Computed values

TaNb3Pt8 in Immm / vdW-DF / DOS near EF (about ±0.4 eV) 0.473 states/eV per atom
CaPd5AlGa in Cmcm / r2SCAN / DOS near EF (about ±0.4 eV) 0.322 states/eV per atom
La6ZnCuAl6Si4 in P-62m / r2SCAN / DOS near EF (about ±0.4 eV) 0.408 states/eV per atom
Zr12AlSi5C6 in P-62m / PBEsol / DOS near EF (about ±0.4 eV) 0.341 states/eV per atom